Computed values

MoCo2Pt, (100)-oriented film, approx. thickness 7 Å, Ni instead of the outermost Co by r2SCAN (remark: doubtful) => work function 4.97 eV
BaHg2AlGe (space group C2) by PET-OMat-S (machine-learned potential) => volume 26.4 Å³ per atom
Ni5Al (space group P-62m), (10-10) facet, 14.9 Å thick film by LDA => work function 4.44 eV
CdTe (space group Pnma) by TPSS (remark: doubtful: it includes the strain energy of another functional's geometry) => formation energy -0.33 eV per atom [measured: CdTe (zincblende, F-43m): formation enthalpy = -22.1 kcal/mol]
RuFeTe4 (space group P2/m), neutral Ru vacancy, 24-atom cell, from the pure elements by r2SCAN+rVV10 => formation energy 1.93 eV
CaLaIr (space group Pnma), neutral La vacancy, 24-atom cell by PBEsol => density of states within about 0.4 eV of the Fermi level 0.618 states/eV per atom
GaAlBN3 (space group Cc), neutral boron-on-aluminum antisite, vs. pure elements, 36 atoms/cell by SevenNet-l3i5 (machine-learned potential) => formation energy 1.53 eV
FePt3Ni4 (space group Immm) by SevenNet-0 (machine-learned potential) => volume 12.9 Å³ per atom
Rb2As2SSe3 (space group P1), neutral selenium-on-sulfur antisite, vs. pure elements, 32 atoms/cell by HSE06 => formation energy 0.10 eV
TiPtS4 (space group P-3m1) by r2SCAN+D3(BJ)-ATM => calculated widest gap near the Fermi level 0.336 eV, calculated gap between filled and empty levels 0.336 eV
1T-TiS2 (space group P-3m1), freestanding sheet, 3-layer slab by MS2 => electron affinity 5.78 eV
BaCuSeF (space group P4/nmm), (100) facet, 4.2 Å thick film by HISS+SOC => electron affinity 2.33 eV